Formula & Symmetry & System & Theory & Remark & Result \\
\hline
amorphous InGaZnO4 (a-InGaZnO4) & - & In atom (bonded to 5 O and 1 H; to 5 O without the defect; 2.24 Å from the defect) at an O vacancy holding one H (charge -1; as H on metal; the missing O was bonded to 2 Ga and 1 Zn; nearest metals In at 2.0 Å, In at 2.1 Å, In at 2.4 Å, Ga at 2.8 Å and Ga at 3.5 Å) & HSE06 on r2SCAN geometries & such values missed their lab check, which had only other elements; a learned potential made the glass; it may ionize in a larger cell; metals trap two of the electrons, and in HSE06 such forms are almost never as stable as charge +1 & ¹¹⁵In quadrupolar coupling constant C_Q -178 MHz \\
wurtzite GaN co-doped with Be (16.7% of cation sites) and Zr (16.7% of cation sites) & - & 0 GPa, Ga32Be8Zr8N48 quasirandom supercell, single configuration, one polar domain & DFT-PBEsol & not checked against measurements & e33 2.09 C m⁻²; e31 -0.61 C m⁻²; e15 -0.22 C m⁻²; piezoelectric modulus e31,f of a laterally clamped film -1.53 C m⁻² \\
hexagonal wurtzite ZnO with 4.17% oxygen deficiency in the form of uncompensated vacancies & - & Zn48O46 supercell, cell relaxed to zero stress, no domain walls & DFT-HSE06 & not checked against measurements & C11 200 GPa; C12 108 GPa; C13 91 GPa; C33 199 GPa; C44 43 GPa \\
α-AlF3(01-12) at its sixfold-coordinated site & - & reaction Al* + 3 F* → Al vacancy + AlF3(g) at a top Al atom (originally bonded to 6 F), 1.92 nm² surface cell & rev-vdW-DF2//r2SCAN+rVV10 & not checked against measurements & desorption energy of the volatile etch product 4.82 eV \\
m-HfO2 & - & Mn_{Hf} defect, charge 0, spin 3/2, about C1 symmetry, nucleus: Mn with 6 O at 1.84 to 2.16 Å, part of the defect and with the most spin & DFT-HSE06 & transition-metal guests' couplings missed their lab check; the orbital term is left out, and may be large & ⁵⁵Mn principal hyperfine coupling constant of smallest magnitude -115 MHz; intermediate-magnitude principal value of the ⁵⁵Mn hyperfine tensor -128 MHz; largest-magnitude principal value of the ⁵⁵Mn hyperfine tensor -132 MHz; core-polarization (CP) term of the ⁵⁵Mn isotropic HFCC -267 MHz \\
ZrO2:Sn (Pca2₁, Sn on 12.5% of cation sites) & - & mechanically free, single SQS configuration Zr28Sn4O64, uniform polarization flip, spacer layers turn polar and polar layers turn into spacers & DFT-PBEsol & the same calculation in r2SCAN+rVV10 missed its lab check; another path to the same state is lower; real films switch at far lower fields & intrinsic switching field from the maximum slope of the energy path, forward 10.8 MV/cm; intrinsic coercive field for backward switching, from the steepest slope of the energy path 10.9 MV/cm \\
Ge(100)-(2×1), with one H on each dimer atom & - & reaction Ge-H* + TiCl4 → Ge-TiCl3* + HCl (ligand exchange on a hydrogen-ended surface), 1.28 nm² cell & transition-state theory on rev-vdW-DF2//r2SCAN+rVV10 & not checked against measurements & log10(k/s⁻¹) from the adsorbed state at 300 °C 2.2; log10(k/s⁻¹) from the adsorbed state at 400 °C 3.8 \\
reaction cyclo[CH(SiCl2)CHCHCHCH]* → cyclo[CH(SiCl)CHCHCHCH]* + Cl* on Ni/Si-terminated NiSi(010) (axes b < a < c) & - & - & harmonic transition-state theory on r2SCAN+rVV10//rev-vdW-DF2 & the same calculation in rev-vdW-DF2 missed its lab check on barriers; the saddle has no imaginary mode on a rigid slab & 200 °C forward rate constant, log10(k/s⁻¹) 8.6; 300 °C forward rate constant, log10(k/s⁻¹) 9.3; 400 °C forward rate constant, log10(k/s⁻¹) 9.8; log₁₀(k_−1/s⁻¹), reverse step, per site with θ = 1 for each reacting adsorbate, T = 300 °C 5.9 \\
isolated neutral V–Rb atom pair & - & lowest potential curve found, separated-atom asymptote set to zero & scalar-relativistic MP2 & not checked against measurements & interatomic potential at 1.4 Å 24.13 eV; interatomic potential at 1.5 Å 16.41 eV; interatomic potential at 1.6 Å 10.99 eV; interatomic potential at 1.8 Å 5.023 eV \\
gas-phase reaction Ti(MeCp)(NEt2)3 → Ti(MeCp)(NEt2)2 + NEt2 & - & - & PBE0-D3(BJ) & not checked against measurements & enthalpy of bond dissociation at 298 K 242.6 kJ mol⁻¹; entropy of reaction at 298 K and 1 bar 234 J/(mol K) \\
unsupported 6-cation-layer slab model of the (10-10) surface of α-Ga2O3 (corundum, R-3c) & - & indices based on a 5.0 × 5.0 × 13.4 Å unit cell, bare surfaces & r2SCAN+rVV10 & not checked against measurements; the k-mesh can miss a band edge & χ (bulk CBM, two-surface average) 4.45 eV \\
Ni_3 cluster on the clean GaAs(110) surface & - & most stable isomer identified, with any surface reaction & rev-vdW-DF2 & the same calculation in r2SCAN+rVV10 missed its lab check; an atom lies within the surface; it reacts with the surface, and a lower structure may well be missing; the program warned about an electronic state & cohesive energy per atom of the adsorbed cluster, including its bonding to the surface, vs. free atoms (positive = bound) 4.22 eV \\
hexagonal La2O3 & - & V_{O} defect, charge -2, spin 1, on the O site with 4 La at a mean 2.39 Å, about C3v symmetry, nucleus: La with 6 O at 2.37 to 2.85 Å, 3.75 Å from the atom with the most spin, mean of 3 alike & DFT-HSE06 & hardly checked against measurements for such a metal; the orbital term is left out, and may be large; the isotropic part lacks core polarization & smallest-magnitude principal value of the HFC tensor A(¹³⁹La) 13.2 MHz; intermediate-magnitude principal value of the HFC tensor A(¹³⁹La) 29.2 MHz; largest-magnitude principal value of the ¹³⁹La hyperfine tensor 38.8 MHz \\
aqueous species Mn(NO3)(H2O)5⁺ & - & octahedral, sextet, ligand bound by 1 O; ligand, in any protonation state: nitrate & ωB97M-V/SMD//B3LYP-D4 with no outer waters & - & highest occupied molecular orbital (HOMO) energy -9.737 eV; lowest unoccupied MO energy (orbital may be spatially diffuse) 0.408 eV; continuum solvation free energy ΔG_solv -397.9 kJ mol⁻¹; dipole moment about the center of mass 19.20 D \\
oxygen vacancy with adjacent nitrogen substitution (2 N for 2 O) close to the interface of amorphous SiO2 on amorphous InGaZnO4 (model 2) & - & 2.3 Å deep in a-InGaZnO4, measured from interface 1 & TASK & one site in one model; a nearby site is lower; a lower state of another sort isn't counted; the defect moves or rebonds away from this site; includes a wider rearrangement of the stack; an unsure charge correction; its depth differs with its charge; the same calculation in HSE06 missed its lab check & E(+4/0) − EV, with EV of amorphous InGaZnO4 1.39 eV \\
uncovered TiN(100) surface & - & reaction HfCl4 → HfCl3* + Cl* (dissociative adsorption), 1.16 nm² surface cell & transition-state theory on r2SCAN+rVV10 & this method missed its lab check on barriers; its electronic state is in doubt & log10(k/s⁻¹) from the adsorbed state at 100 °C -8.6; log10(k/s⁻¹) from the adsorbed state at 200 °C -3.9; log10(k/s⁻¹) from the adsorbed state at 300 °C -0.9; log10(k/s⁻¹) from the adsorbed state at 400 °C 1.2 \\
reaction CoH(PF3)4(g) + 2 Al(CH3)2Cl(g) → CoAl(s) + Al(CH3)Cl2(g) + 4 PF3(g) + 2 CH3(g) + CH4(g) & - & - & ωB97M(2) with measured sublimation enthalpies and rev-vdW-DF2's formation energy of the solid & the same calculation in ωB97M-V missed its lab check & ΔrH(298 K) 5.99 eV \\
LaSi2 & I41/amd & off-center Si on La's site & PBEsol + dilute-defect thermodynamics & not checked against measurements & effective energy of formation of the defect at low temperature, stoichiometric crystal 1.32 eV \\
the reaction SiBr2Cl* → SiBrCl* + Br* on Si-terminated tetragonal WSi2(112) & - & - & rev-vdW-DF2 & - & TS Si···Br distance (bond cleavage) 2.77 Å; absolute value of the transition-state imaginary frequency, frozen slab 13 1/cm; net QTAIM charge on the adsorbate in the transition state -0.60 e; ZPE(TS) − ZPE(reactant state) -0.02 eV \\
the Σ3 (112)[1-10] symmetric tilt grain boundary (coherent twin) in bcc Nb & - & - & r2SCAN + Landauer transport & this method missed its lab check & resistance-area product 0.351 fΩ m²; 1 − T̄ (T̄ = mean electron transmission probability) 39.8 %; Landauer G/A 1.135 ×10¹⁵ S/m² \\
Rh atom occupying an W site in amorphous W64B20N16 & - & arithmetic mean over sites & RPBE on r2SCAN geometries & not checked against measurements; a learned potential made the glass & substitutional defect formation energy (bulk Rh and bulk W reservoirs) -0.22 eV \\
amorphous In-Ga-O with In:Ga = 1:5 & - & Ga atom (bonded to 4 O; to 5 O without the defect; 3.53 Å from the defect) at an O vacancy (charge +2; the missing O was bonded to 4 Ga; nearest metals Ga at 2.2 Å, Ga at 2.2 Å, Ga at 2.5 Å, Ga at 2.7 Å and Ga at 3.5 Å) & DFT-r2SCAN & not checked against measurements; a learned potential made the glass; without the cell's charged background, about 0.2 eV higher per unit of positive charge; with the core hole its sign may differ & initial-state Ga 1s core-level shift (CLS) from the mean Ga binding energy in the defect-free film 0.51 eV; Ga 1s binding energy shift without final-state effects, relative to the same atom in the absence of the defect 0.47 eV \\
gas-phase dissociative electron attachment e⁻ + SiMeCl → SiCl + CH3⁻ & - & - & PBE0-D3(BJ)//ωB97X-D3(BJ) & not checked against measurements & thermodynamic threshold (T = 0 K) 3.11 eV \\
gas-phase reaction Li(OiPr) → LiH + Me2CO & - & - & CCSD(T)//ωB97M-V & not checked against measurements; the saddle lies below the separated products & one-step enthalpic barrier at 298 K 124.0 kJ mol⁻¹ \\
HfO2:(La,Nb) in the polar Pca2₁ phase, on 6.25% and 6.25% of cation sites respectively & - & mechanically free, single SQS configuration Hf28La2Nb2O64, uniform polarization flip, spacer layers turn polar and polar layers turn into spacers & DFT (LDA) & not checked against measurements & E_reversed − E_initial (dopants fixed in place) -2.5 meV per formula unit; ½ΔP on switching, c-axis component 55.2 μC cm⁻² \\
free-standing puckered GeSe ML with N at one Se site & - & - & r2SCAN+rVV10 & - & stable charge state at midgap Fermi level -1 e \\
dipolar dissociation (DD) channel e⁻ + AlCl2 → Cl⁻ + [AlCl]⁺ + e⁻ (gas phase) & - & - & CCSD(T)//ωB97X-D3(BJ) & not checked against measurements & thermodynamic threshold (T = 0 K) 8.68 eV \\
gaseous Ti(OMe)3(OH2) & - & name: aquatrimethoxotitanium & ωB97M-V//ωB97X-D3(BJ) & not checked against measurements; a ground state's spin is unsure & adiabatic electron affinity (AEA) with the anion as a loose complex of fragments 0.12 eV \\
HfO2 (polar orthorhombic Pca2₁) doped with Bi on 6.25% of the cation sublattice and charge-balanced by vacancies on 1.56% of O sites & - & fully relaxed, single Hf30Bi2O63 SQS & DFT-HSE06 & not checked against measurements & Hill bulk modulus, BH 199 GPa; Hill-averaged shear modulus 106 GPa \\
nitrogen substituting for oxygen in amorphous indium gallium zinc oxide (In:Ga:Zn = 1:2:1) & - & - & DD-PBE0 & a learned potential made the glass; not checked against measurements, and a related check on crystals missed & site-to-site variation (standard deviation) of the +1/-1 defect level 0.23 eV; site-to-site spread (1σ) in the (+1/-1) defect level position above Ev 0.24 eV \\
bulk solid phase of ZrF4 & C2/c & etch reaction ZrF4(s) + 4 HBr(g) → ZrBr4(g) + 4 HF(g) & HSE06-D3(BJ)//r2SCAN+rVV10 & only r2SCAN+rVV10 has a lab check's verdict & overall reaction energy per removed atom 2.69 eV \\
fluorine segregated at the Ir(111)∥TiN(001) coincidence interface & - & solute occupying the most compressed Ir site, one per 1.02 nm², surface cells matched 16:11, rotated by 4.3°, TiN strained 3.6% and 0.3% & DFT-r2SCAN & not checked against measurements; an idealized interface, with no sites tried inside the TiN; the solute relaxes over 1 Å off that site & E_seg vs. substitutional solute in bulk Ir (E_seg < 0: segregation favored) -0.71 eV \\